According to rev-vdW-DF2, the band of the torsion of OH bonded to Si (the lower in wavenumber of 2 such; one mode per cell) at the reacting site after the step O-H* + SiPh(OMe)3 → O-SiPh(OMe)2* + MeOH on OH-terminated α-cristobalite SiO2(101) with 4.9 single Si-OH groups per nm² (cell covering 1.6 square nanometres) (remark: such values missed their lab check in r2SCAN+rVV10; the product may have lower forms; less sure, as it couples to atoms that were held) has a band position (harmonic approximation) of 623 1/cm. At the RPBE at r2SCAN's lattice level, a Zr–C defect pair (Zr_{Al}–C_{Al}) in alpha-Al2O3 (charge +2, C3 symmetry, local vibrational mode: the highest of 2, 2-fold degenerate) (remark: its lab check passed, but had no case like this) shows a harmonic wavenumber ν̃ of 1380 1/cm. At the r2SCAN+rVV10 level, the band of the rock of CH3 bonded to C (mixed with the C-C stretch of CH3 bonded to C; the higher in wavenumber of 2 such; 3 modes per cell) at the reacting site after the step Si-H* + Hf(NEtMe)4 → Si-Hf(NEtMe)3* + HNEtMe on Si(111), with one H on each top Si atom (1.2 nm² cell) (remark: the product may have lower forms) shows an intensity-weighted average harmonic wavenumber of 1071 1/cm. At the r²SCAN level, a F–C defect pair (F_{C}–C_{Si}) in 4H-CSi (4H polytype, charge 0, Cs symmetry, local vibrational mode: the only one, mostly of atoms other than the defect's C and F, in a phonon gap) (remark: its lab check passed, but had no case like this) shows a harmonic wavenumber ν̃ of 685 1/cm and a harmonic frequency with ¹³C substituted for ¹²C at the defect C atom of 684 1/cm. At the HSE06-D3(BJ) level, the band of the rock of NH2 bonded to Si (6 modes per cell) on NH2/NH-terminated β-Si3N4(10-10) (4.5 NH2 nm⁻², 4.5 NH nm⁻²) (cell covering 1.3 square nanometres) (remark: such values missed their lab check in r2SCAN+rVV10) shows an intensity-weighted average harmonic wavenumber of 952 1/cm.